Calculated properties

At the HSE12s level, Ti₃Te in Pm-3m shows a DOS within ~0.2 eV of E_F of 0.885 states/eV per atom and a Fermi-surface average of v_F of 2.783 10⁵ m/s.

At the r²SCAN+rVV10 level, Cs2CaCdBr6 in Fm-3m shows a calculated energy band gap of 3.38 eV.

At the DFT (PBEsol) level, AlPO₄ in Cmmm shows a lowest optical phonon frequency at Γ (imaginary shown as negative) of 190.7 cm^-1, a κ_l,avg (300 K) of 56.06 W/mK and an average lattice thermal conductivity of the isotopically pure crystal at 300 K of 56.24 W/mK.

At the HSE06 hybrid DFT level, TaNiAl in P-6m2 shows a DOS within ~0.2 eV of E_F of 0.588 states/eV per atom and a Fermi-surface average of v_F of 2.859 10⁵ m/s.

According to HSE06 hybrid DFT, BiMoN₃ in Cmcm (-2% biaxial strain in the (001) plane) (remark: without LO-TO splitting) has an ω_max(Γ) of 933 cm^-1.

According to r2SCAN meta-GGA, AgAuS2 in C2/m has a ΔH_f of -0.14 eV per atom.

At the r2SCAN meta-GGA level, Cd5MgSe3Te3 in P3m1 (remark: without LO-TO splitting) shows an ω_max(Γ) of 303 cm^-1.

According to DFT (PBEsol), Rb3CO3F in P63/m (remark: doubtful) has a m_h* (harmonic average over directions) of 4.407 m_0.

At the AK13 level, BiSbV2O8 in P2 (remark: doubtful) shows a m_h* (harmonic average over directions) of 1.725 m_0.

At the DD-r²SCANH level, ordered In₀.₇₅Al₀.₂₅P₀.₅As₀.₅ in Amm2 shows a calculated minimum direct band gap of 1.492 eV.

According to r2SCAN meta-GGA, NbRu₅Si₄ in P4/mmm has a DOS within ~0.2 eV of E_F of 0.353 states/eV per atom.

According to DFT (PBEsol), NbNi₂ in Fd-3m has a ΔH_f of -0.21 eV per atom.

According to DFT (PBEsol), Li₂AgPSe₂S₂ in Fmm2 has a m_h* (harmonic average over directions) of 0.981 m_0, a modulus of rigidity (Hill average) of 12.04 GPa, an E_Hill of 32.73 GPa, a highest zone-center phonon frequency of the computed cell of 492.1 cm^-1, a ΔE_mix vs. I-42m Li₂AgPS₄ and I-42m Li₂AgPSe₄ of 4.633 meV atom⁻¹ and a polycrystalline Poisson's ratio ν (Hill average) of 0.359.

According to r²SCAN+rVV10, Fe₅Ir in C2/m (remark: doubtful: it includes the strain energy of another functional's geometry) has a ΔH_f of -0.11 eV per atom.

According to DFT (PBEsol), ordered CdSn₀.₅Si₀.₅P₂ in I-4 has a bulk modulus B_0 of 73 GPa.

At the PET-OMAD-S (machine-learned potential) level, YGa₆AlN₈ in P-42m shows a modulus of rigidity (Hill average) of 71.07 GPa, an E_Hill of 187.0 GPa, a c11 of 236.4 GPa, a c12 of 133.9 GPa, a c13 of 138.1 GPa and a c33 of 225.5 GPa.

At the HSE06 hybrid DFT level, CsKBrI in R3m (+2% uniaxial strain along [0001], other dimensions held) shows a calculated energy band gap of 4.70 eV.

According to DFT (PBEsol), NaSbS2 in R3m has a Debye temperature from elastic constants of 275.2 K.

At the r2SCAN meta-GGA level, delafossite CuGaO₂ in R-3m (+0.5% biaxial strain in the (10-10) plane) shows a lowest optical phonon frequency at Γ (imaginary shown as negative) of 132.7 cm^-1.

At the MS1 level, Ba₂CaSbBr₂Cl in P4/mmm shows an average volume per atom of 40.8 Å^3/atom.

According to HSE06 hybrid DFT, Be2Zn4Se2Te3S in Cm has a highest zone-center phonon frequency of the computed cell of 533.4 cm^-1 and a ΔE_mix vs. P3m1 BeZn₂SeTe₂ and P3m1 BeZn₂SeS₂ of 1.847 meV atom⁻¹.

At the r²SCAN+SOC level, ordered Zr₂.₅Ti₀.₅ZnIn₂ in I4/mmm shows an average volume per atom of 20.2 Å^3/atom.

At the PET-OMat-S (machine-learned potential) level, AgCd2BO4 in I-42m (on the lattice of AgZn2BO4) (remark: without LO-TO splitting) shows an ω_max(Γ) of 1011 cm^-1.

According to DFT (PBEsol), ordered Mg₀.₂Cd₀.₈S₀.₂Se₀.₈ in Imm2 has a m_h* (harmonic average over directions) of 0.250 m_0, a modulus of rigidity (Hill average) of 15.73 GPa, an E_Hill of 42.93 GPa, a polycrystalline Poisson's ratio ν (Hill average) of 0.364 and a longitudinal wave speed c_L in a polycrystal of 3.816 km/s.